transition-state theory on r2SCAN+rVV10 gives the reaction O-H* + Ru(EtCp)2 → O-Ru(EtCp)* + EtCpH (Ru(EtCp)2 = bis(ethylcyclopentadienyl)ruthenium) on SiOCH model surface of methylated a-SiO2 (2.8 Si-CH3/nm², 1.4 OH/nm²) (surface cell area 1.45 nm², p = 10 Pa) (remark: this method missed its lab check on sticking probabilities; a higher saddle may lie on the way; one patch of a glass that a learned potential made; the slab may have a lower form) an Arrhenius activation energy Ea with the adsorbed state as initial state, T = 250 °C of 1.89 eV, a log10 of the attempt frequency for reaction from the adsorbed state in s⁻¹ at 250 °C of 12.2, a common logarithm of the forward reaction rate coefficient (per second, from the adsorbed state) at 250 °C of -6.0, a log10 of the backward rate constant (s⁻¹) at 250 °C of 6.0 and a log10 of forward reaction events per site per second at 250 °C, disregarding the reverse reaction of -12.1.